triclinic Ba3 F1 Ga1 H1 N3 (space group P1̄, no. 2) was studied in r2SCAN, where its formation energy equals -1.27 eV/atom. RbK2InBi2 (space group Ibam) was studied in r2SCAN+rVV10, where its density equals 4.46 g/cm³, its energy above competing phases equals 27 meV/atom and its cohesive energy equals 2.20 eV/atom. Lu2In2Te3Se (space group R3m) (temperature: 1200) was studied in PET-MAD corrected by r2SCAN, by classical dynamics at 300 K, where its linear thermal expansion at 300 K in dynamics under a potential corrected by DFT equals 24.5 10⁻⁶/K. Within r2SCAN+rVV10, monoclinic Ag1 Cu1 Li4 Sb2 (space group P2/m, no. 10) is found to have a magnetic moment of 0.00 μB/atom. Within r2SCAN, tetragonal La2 O1 Sc2 (space group P4/mmm, no. 123) is found to have a shear modulus of 45 GPa and a Young's modulus of 109 GPa. Within r2SCAN, the (110) surface of ZrTeO4 (space group C2/c) is found to have an ionization potential of 5.41 eV. Within r2SCAN, cubic Fe4 La1 P12 (space group Im3̄, no. 204) is found to have a spin polarisation of the current, negative for the minority spin of 0.00 %, a lowest plasma frequency of any direction of 1.63 eV, a highest plasma frequency of any direction of 1.63 eV, a resistivity times mean free path of 36.6 10⁻¹⁶ Ω m², a resistivity times mean free path, along the best axis of 36.6 10⁻¹⁶ Ω m² and a resistivity times mean free path, along the worst axis of 36.6 10⁻¹⁶ Ω m². Within r2SCAN, monoclinic Ge1 Sb1 Te4 Y1 (space group Cm, no. 8) is found to have a volume of 34.8 Å³/atom.